HSE06 on r²SCAN geometries run on amorphous InGaZnO₄ with a low mass density of 5.53 g cm⁻³, Zn atom (bonded to 4 O; to 5 O without the defect; 2.57 Å from the defect) at an O vacancy (charge +2; the missing O was bonded to 1 Ga and 3 Zn; nearest metals Ga at 2.3 Å, Zn at 2.6 Å, Zn at 3.1 Å, Zn at 3.5 Å and Ga at 3.6 Å) (remark: such values missed their lab check; a learned potential made the glass) finished: ⁶⁷Zn NMR quadrupolar coupling parameter C_Q = 40.9 MHz